Calculated properties

| compound | system | method | remark | thermodynamic threshold energy at 0 K [eV] |
|---|---|---|---|---|
| MoO2Cl2⁻ formation through loss of neutral H2O in DEA to gaseous MoO2Cl2(OH2) | - | ωB97M-V//ωB97X-D3(BJ) | not checked against measurements | -2.43 |
| gas-phase dissociative ionization e⁻ + Ir(CO)(CNMe) → Ir(CO)⁺ + CNMe + 2 e⁻ | CNMe: methyl isocyanide | PBE0-D3(BJ)//ωB97X-D3(BJ) | not checked against measurements | 11.04 |
| the gas-phase dissociative electron attachment e⁻ + MoO2Cl(NMe2) → MoO2Cl + NMe2⁻ | - | ωB97M-V//ωB97X-D3(BJ) | not checked against measurements | 3.08 |
| gas-phase dissociative electron attachment e⁻ + AlCl3(NCMe) → AlCl2(NCMe) + Cl⁻ | NCMe: acetonitrile | CCSD(T)//ωB97X-D3(BJ) | not checked against measurements | 1.82 |
| the gas-phase dissociative electron attachment e⁻ + SiH3OO → SiH3O⁻ + O | parent molecule: silylperoxyl radical | CCSD(T)//ωB97X-D3(BJ) | not checked against measurements | -0.68 |
| polar dissociation of an isolated GeCl2Br2 molecule to GeCl2Br⁺ and Br⁻ by electron impact | - | CCSD(T)//ωB97X-D3(BJ) | not checked against measurements | 8.21 |
| the gas-phase dissociative ionization e⁻ + GeMe → Ge + CH3⁺ + 2 e⁻ | - | ωB97M-V//ωB97X-D3(BJ) | not checked against measurements; an atom's spin-orbit lowering may be too small | 12.35 |
| gas-phase dissociative ionization e⁻ + GeH3(NHMe) → GeH2(NHMe) + H⁺ + 2 e⁻ | - | CCSD(T)//ωB97X-D3(BJ) | not checked against measurements | 17.05 |
| gas-phase electron-impact dissociative ionization e + SiF(NH2)3 → SiF(NH2)2⁺ + NH2 + 2e | - | r2SCAN-D4//ωB97X-D3(BJ) | not checked against measurements | 11.03 |
| electron-induced dipolar dissociation of gaseous AlH2(OSiH3) into AlH2⁺ and SiH3O⁻ | - | B2GP-PLYP-D3(BJ)//ωB97X-D3(BJ) | not checked against measurements | 9.74 |
| gas-phase DEA reaction IrOCl3 + e⁻ → IrCl3⁻ + O | - | CCSD(T)//ωB97X-D3(BJ) | not checked against measurements; a large triples correction; a ground state's spin is unsure | 0.51 |
| gas-phase dissociative ionization e⁻ + IrCp(CNMe) → Ir(CNMe) + Cp⁺ + 2 e⁻ | CNMe: methyl isocyanide | PBE0-D3(BJ)//ωB97X-D3(BJ) | not checked against measurements; a ground state's spin is unsure | 11.41 |
| gas-phase dissociative ionization e⁻ + CoMe(CO)4 → Co(CO)4⁺ + CH3 + 2 e⁻ | - | B2GP-PLYP-D3(BJ)//ωB97X-D3(BJ) | not checked against measurements; the double hybrid and the other functionals disagree; a ground state's spin is unsure | 10.52 |
| gas-phase dissociative electron attachment e⁻ + ZrCp2Cl2 → ZrCpCl2 + Cp⁻ | - | ωB97M-V//ωB97X-D3(BJ) | not checked against measurements | 1.97 |
| polar dissociation of an isolated SiHFClBr molecule to SiHClBr⁺ and F⁻ by electron impact | - | PBE0-D3(BJ)//ωB97X-D3(BJ) | not checked against measurements | 10.88 |
| CF3⁻ formation through loss of neutral NF2 in DEA to gaseous CF3NF2 | parent molecule: pentafluoromethylamine | r2SCAN-D4//ωB97X-D3(BJ) | not checked against measurements | 0.85 |
| gas-phase dissociative electron attachment e⁻ + Cu(CO)2 → Cu(CO)⁻ (as loosely held pieces) + CO | - | PBE0-D3(BJ)//ωB97X-D3(BJ) | not checked against measurements; a ground state's spin is unsure | 0.64 |
| polar dissociation of an isolated SF3Br molecule to SF2Br⁺ and F⁻ by electron impact | - | PBE0-D3(BJ)//ωB97X-D3(BJ) | not checked against measurements | 8.48 |
| gas-phase dissociative ionization e⁻ + Hhfac → CF3C(O)CHC(CF2)OH + F⁺ + 2 e⁻ | parent molecule: hexafluoroacetylacetone (enol) | B2GP-PLYP-D3(BJ)//ωB97X-D3(BJ) | this method's mean absolute error is over its lab check's limit | 22.18 |
| gas-phase dissociative electron attachment e⁻ + Se(OH)(OiPr) → Se(OiPr) + OH⁻ | - | r2SCAN-D4//ωB97X-D3(BJ) | not checked against measurements | 1.15 |
| dissociative electron attachment to gas-phase SnCl3(NiPr2) yielding Cl⁻ and SnCl2(NiPr2) | - | ωB97M-V//ωB97X-D3(BJ) | not checked against measurements | -0.23 |
| gas-phase dissociative electron attachment e⁻ + InMe3(thf) → InMe3⁻ + THF | thf: tetrahydrofuran | PBE0-D3(BJ)//ωB97X-D3(BJ) | not checked against measurements | 0.29 |
| dissociative electron attachment to gas-phase TaF2Cl2 yielding F⁻ and TaFCl2 | - | B2GP-PLYP-D3(BJ)//ωB97X-D3(BJ) | not checked against measurements; a ground state's spin is unsure | 2.49 |
| ZrOBr⁺ formation from gas-phase ZrOBr2 (e⁻ + ZrOBr2 → ZrOBr⁺ + Br + 2e⁻) | - | B2GP-PLYP-D3(BJ)//ωB97X-D3(BJ) | not checked against measurements | 11.57 |